Calculated properties

formula, symmetry, theory, Sr 4d partial density of states at the Fermi level per eV per Sr atom, Ag 4d partial density of states at the Fermi level per eV per Ag atom, Zn 3d partial density of states at the Fermi level per eV per Zn atom, Si 3p partial density of states at the Fermi level per eV per Si atom
tetragonal AgSi3Sr2Zn4, P-4m2, r2SCAN meta-GGA, 0.41, 0.050, 0.014, 0.40